Computed values

| crystal | space group | theory | result |
|---|---|---|---|
| Sc3Ni3BeSi2 | P-62m | DFT-r2SCAN | density 4.86 g/cm³; energy above competing phases 75 meV/atom; cohesive energy 5.02 eV/atom; states at Fermi level 0.54 per eV per atom |
| Sr(OH)2·2H2O | C2, No. 5 | r2SCAN+rVV10 | calculated least direct gap 4.72 eV |
| Mn3O5 | P2/m, No. 10 | r2SCAN+U | volume 11 Å³/atom |
| CaSeO4 | I41/a | DFT-r2SCAN | electronic permittivity by r2SCAN 3.11 |
| LiMnO4 | Cmcm, No. 63 | DFT-HSE06 | calculated band gap 2.6 eV |
| ScW5Pt2 | P4/mmm, No. 123 | DFT-PBE | formation energy -0.2 eV/atom |
| SbCH3Cl2 | P21/m, No. 11 | r2SCAN+D4 | density 2.78 g/cm³ |
| Zr2B2H3 | R-3m, No. 166 | DFT-PBE | density 5.89 g/cm³; energy above competing phases 124 meV/atom; cohesive energy 5.09 eV/atom; states at Fermi level 0.30 per eV per atom |
| Rb2KVCl5 | P4/mmm | DFT-HSE06 | calculated band gap 3.9 eV |
| V2WPN | Cmcm, No. 63 | DFT-r2SCAN | formation energy -0.7 eV/atom |
| TlSr2TaO6 | R-3, No. 148 | r2SCANh | volume 14 Å³/atom |
| Li5Cu3S4 | P-42m, No. 111 | r2SCANh | magnetic moment 0.0 μB/atom |
| Y2Au3Ga5 | P-4m2, No. 115 | DFT-r2SCAN | density 9.63 g/cm³; cohesive energy 3.88 eV/atom; states at Fermi level 0.32 per eV per atom |
| LiZnGa3P4 | P-43m, No. 215 | r2SCANh | formation energy -0.5 eV/atom |
| Ba2TiVO6 | P4/mmm, No. 123 | DFT-r2SCAN | magnetic moment 0.0 μB/atom |
| AgIn3As2Te2 | Pmc21, No. 26 | r2SCAN+rVV10 | formation energy -0.3 eV/atom |